Computed values

1. bilayer of WSSe (Se-W-S from the bottom) over WSSe (S-W-Se from the bottom) at the stacking midway between AbA BcB and AbA CaC, at 8 GPa vertical pressure, sites listed from the bottom up, capitals for anions: optB86b-vdW (remark: not checked against measurements; sensitive to the choice of valence shells) H − H(AbA BcB) 59.82 meV per unit cell, d_int (distance between the layers' facing atomic planes) 2.820 Å
2. clean InAs(110) surface, etch step *In + *AsH2 + HBr(g) → *In-Br + AsH3(g) (HBr turning AsH2 into AsH3; once the site has reacted with 2 HBr), 1.57 nm² slab model: RPBE//r2SCAN+rVV10 (remark: not checked against measurements; a higher saddle may lie on the way; a lower path may exist; the saddle covers only a later part of the step; the saddle covers only part of the step) reverse activation barrier with respect to the adsorbed final state 0.58 eV